Simulation summary

amorphous In-Zn-O with In:Zn = 1:2, defect-free, quenched sample 5 | LAK ΔSCF on r2SCAN geometries (remark: such values missed their lab check; a learned potential made the glass) | change in the mean O 1s − In 3d binding energy difference relative to crystalline In2O3 -0.05 eV | change in the mean O 1s − Zn 2p binding energy difference relative to crystalline ZnO -0.55 eV